DFT results

- Au₆CsFrSe₄ [#12]: GAM formation energy -0.47 eV per atom